Simulation summary

We ran DFT-r2SCAN on an O atom (bonded to 1 In, 2 Ga and 1 Zn; 2.44 Å from the defect) at interstitial H (charge -1; as H on metal; nearest metals Ga at 1.7 Å, Zn at 1.9 Å, Ga at 2.4 Å, Ga at 2.6 Å and Ga at 3.2 Å) in amorphous InGaZnO$_4$ quenched at 3 K/ps (remark: not checked against measurements; a learned potential made the glass; usually not the lowest form at this charge; without the cell's charged background, about 0.2 eV higher per unit of positive charge; with the core hole its sign may differ) and found that its initial-state ΔBE(O 1s) vs. the O mean in the defect-free film is 0.71 eV and its initial-state chemical shift of the O 1s XPS binding energy from the same atom's defect-free value is -0.15 eV. We ran PBEsol on HSE06 geometries on the model's only O atom bonded to one H and one Si in the amorphous SiO2 in a stack of Si(001) with an overlayer of SiO$_2$ (model 3) (remark: atoms' shifts narrowly missed their lab check; one small model of the interface) and found that its O 1s binding energy shift in the initial-state approximation, relative to the average binding energy in the interior of the amorphous SiO$_2$ is -0.60 eV.